ordered Ga₀.₈₇₅Al₀.₁₂₅Sb in F4̄3m, missing aluminum atom
functional: r2SCAN+rVV10 with HSE06 band edges
remark: further charges may be stable
(0/−1) acceptor level above the valence band: 0.02 eV
(0/−1) acceptor level below the conduction band: 0.91 eV
(−1/−2) double acceptor level above the valence band: 0.08 eV
(−1/−2) double acceptor level below the conduction band: 0.85 eV
(−2/−3) triple acceptor level above the valence band: 0.17 eV
(−2/−3) triple acceptor level below the conduction band: 0.76 eV

AgPdAuF₆(101) surface in P4₂nm, top layer AgF, then F and, on the other side, top layer AuF, then F
functional: DFT (r2SCAN)
surface energy averaged over both terminations: 0.14 J m⁻²
average isotropic surface stress (positive = tensile): 0.3 N/m

WO₃ in P4̄2₁m, chlorine dopant on an oxygen site, site 4e at 0.24 0.74 0.51
functional: r2SCAN with HSE06 band edges
remark: further charges may be stable; The perfect crystal gains by a distortion that a defect or a carrier set off in another calculation, so it is probably unstable at 0 K, and these numbers are for the undistorted form
(+1/0) donor level below the conduction band: 0.01 eV

InSbSe in Cm, missing selenium atom, site 2a at 0.89 0 0.22
functional: hybrid DFT (HSE06)
remark: further charges may be stable
(0/−1) acceptor level above the valence band: 1.51 eV
(0/−1) acceptor level below the conduction band: 0.00 eV